Calculated properties

compound  symmetry  functional  spin-orbit-induced spin splitting in the valence band [meV]  valence-band spin-splitting coefficient α [eV Å]  magnitude of the conduction-band spin splitting [meV]  linear spin-splitting coefficient of the conduction band [eV Å]
Pb2HgO2Br2  C2/m  r2SCAN+SOC  0.00  0.00  0.00  0.00